Computed values

1. bare β-Ga2O3 (010) surface, surface Ga atom (bonded to 3 O, and to Cl of the adsorbate; 0.1 Å above the adsorbate-free surface's top heavy atom; one of 2 alike) beside the adsorbed product of the step TiCl4 → TiCl3* + Cl*, coverage 0.73 per nm²: HSE06 ΔSCF on r2SCAN+rVV10 geometries (remark: its lab check passed, but had no case like this; the surface is metastable, as it has a lower form; the product may have lower forms) Ga 2p3/2 core-level shift with respect to the substrate line 0.07 eV
2. pristine GaAs(110), surface Ga atom (bonded to 3 As, and to N of the adsorbate; 0.2 Å below the adsorbate-free surface's top heavy atom; one of 2 alike) beside intact adsorbed Zr(NMe2)4, coverage 0.74 per nm²: PBEsol ΔSCF on r2SCAN+rVV10 geometries (remark: its lab check passed, but had no case like this) Ga 2p3/2 core-level shift with respect to the substrate line -0.03 eV